Simulation summary

compound  space group  system  theory  remark  result
substitutional nitrogen impurity (N_O) in amorphous In-Ga-Zn-O of composition In:Ga:Zn = 5:1:6  -  O site with d(O–Ga) = 1.83 Å, d(O–Zn) = 1.90 Å, d(O–In) = 2.20 Å in the defect-free cell  r2SCAN  a learned potential made the glass; not checked against measurements, and a related check on crystals missed; a single hole may be bound too weakly; one site in one model  Ec − ε(+1/0) -0.03 eV; Ec − ε(0/-1) -0.14 eV; ε(+1/0) − Ev 0.97 eV; ε(0/-1) − Ev 1.08 eV
gas-phase reaction GeCl3Br → GeCl3 + Br  -  -  CCSD(T)//PBE0-D3(BJ)  -  BDE at 298 K 315.4 kJ mol⁻¹
alpha-quartz silicon dioxide  -  C substitutional on O, spin-polarized, total moment 1 μB at charge state +1 and 2 μB at charge state 0, not the lowest-energy structure but a metastable one at charge state +1  r2SCAN  one charge is never the lowest (negative U); from an extrapolated curve; such values missed their lab check  Franck–Condon energy EFC in final charge state +1, from the ground-state geometry of initial charge state 0 0.90 eV; Huang–Rhys factor on the q = +1 potential energy surface, starting from the q = 0 structure 20
gas-phase reaction GaMe2(nPr) → GaMe2 + nPr  -  -  a collision-limit estimate on PBE0-D3(BJ)  not checked against measurements  log10(k∞,max/s⁻¹) at 200 °C -12.4; log10(k∞,max/s⁻¹) at 300 °C -6.9; log10(k∞,max/s⁻¹) at 400 °C -3.0
dissociation of adsorbed HCO into adsorbed CH and O on the Co/Si-terminated CoSi(100) surface  -  -  harmonic transition-state theory on rev-vdW-DF2  this method missed its lab check on barriers  base-10 logarithm of the forward reaction rate constant in s⁻¹ at 200 °C 4.5; base-10 logarithm of the forward reaction rate constant in s⁻¹ at 300 °C 6.0; base-10 logarithm of the forward reaction rate constant in s⁻¹ at 400 °C 7.0; base-10 logarithm of the per-site reverse rate constant in s⁻¹ at 300 °C and unit coverages 2.5
W at the Σ13 (510)[001] symmetric tilt grain boundary in bcc Mo  -  substituting for Mo 2.2 Å from the boundary plane, one solute atom per 0.76 nm²  r2SCAN  this method missed its lab check  segregation energy relative to a substitutional site in bulk Mo (negative = favorable segregation) 0.07 eV
gas-phase reaction [GaMe2Br]2 → 2 GaMe2Br  -  -  a collision-limit estimate on PBE0-D3(BJ)  not checked against measurements  log10(k∞,max/s⁻¹) at 200 °C 7.8; log10(k∞,max/s⁻¹) at 300 °C 9.7; log10(k∞,max/s⁻¹) at 400 °C 11.1
elemental silicon  -  Al interstitial, charge +2, spin 1/2, about Td symmetry, nucleus: Si with 4 Si at 2.36 to 2.43 Å and 1 Al at 2.77 Å, 2.77 Å from the atom with the most spin, mean of 6 alike  r2SCAN on HSE06 geometries  -  integrated spin magnetization in the atom's Voronoi volume 0.016 electrons
appearance of F⁺ from gaseous TeOF2 under electron impact (co-products: TeOF + 2 e⁻)  -  -  CCSD(T)//ωB97X-D3(BJ)  not checked against measurements  thermochemical reaction threshold ΔE(0 K) 21.54 eV
Gd-substituted wurtzite Al0.83Sc0.17N (4.17% cation-site substitution)  -  zero stress, single Al38Sc8Gd2N48 SQS, homogeneous polarization switching via the nonpolar h-BN-like phase  r2SCAN  the same calculation in r2SCAN+rVV10 missed its lab check; real films switch at far lower fields  intrinsic coercive field from the maximum slope of the switching path, forward 23.3 MV/cm; intrinsic coercive field for backward switching, from the steepest slope of the energy path 23.2 MV/cm
oxygen vacancy (V_O) close to the interface between amorphous Al2O3 and amorphous InGaZnO4  -  1.2 Å into the amorphous Al2O3 from interface 1, total charge +1, reaction: H in the O vacancy → the vacancy + H on a nearby anion  HSE06 + transition-state theory with a kT/h prefactor  one path at one site in one model; the reactants have a lower arrangement; not checked against measurements  log10(k_forward [s⁻¹]), ZPE included, at 125 °C -9.6; log10(k_forward [s⁻¹]), ZPE included, at 400 °C -0.2
elemental silver  No. 225  Nb solute atom at an Ag lattice site, coherent TB on (111),  r2SCAN  -  magnetic moment of the niobium atom on the lattice site closest to the fault 1.59 Bohr magnetons; μ(Nb) far from the fault 1.45 Bohr magnetons
PbTaS2  P63/mmc  r2SCAN structure  r2SCAN + Boltzmann transport with a constant relaxation time  this method missed its lab check on Hall coefficients for a constant mean free path; may not be converged; so anisotropic that a polycrystal's value can lie far from the mean  ordinary Hall coefficient R0 at 295 K in a weak field parallel to a (negative for electron-like carriers) 2.44 ×10⁻¹⁰ m³/C; low-field ordinary RH (295 K, H ∥ c) 0.582 ×10⁻¹⁰ m³/C; orientation-averaged normal Hall coefficient at 295 K (low field, negative for n-type conduction) 1.82 ×10⁻¹⁰ m³/C
an extra Sr atom in amorphous Al2O3  -  charge +2, mean over cells  r2SCAN  not checked against measurements; a learned potential made the glass; a lower path may be missing  Em (10 Å, from lowest-energy site) 4.13 eV
B4 Al0.67Sc0.33N with 4.17% P occupancy of the anion site  -  no applied stress, one SQS realization with cell contents Al32Sc16P2N46  LDA  the same calculation in r2SCAN+rVV10 missed its lab check  kt^2 17.4 %
gas-phase dissociative electron attachment e⁻ + SnMe3Ph → SnMe3 + Ph⁻  -  -  ωB97M-V//ωB97X-D3(BJ)  not checked against measurements  thermochemical reaction threshold ΔE(0 K) 2.31 eV